First-principles data

With r2SCAN+D4, we obtain for Mg₃ZnSi₂ in Pn3̄m, no. 224 a density of electronic states g(E) within roughly 0.4 eV on either side of the Fermi level of 0.133 states/eV per atom and a mixing energy relative to Mg₂Si and Zn₂Si in the Fm3̄m structure of 22.39 meV atom⁻¹.